First-principles data

tetragonal ordered Sc0.625Ga0.375N (P4mm) / PBEsol / elastic constant C13: 142.2 GPa / elastic constant C33: 385.6 GPa / elastic constant C44: 162.2 GPa / isotropic Poisson ratio (VRH): 0.222 / polycrystalline P-wave velocity: 8.682 km s⁻¹ / shear sound speed (polycrystalline): 5.189 km s⁻¹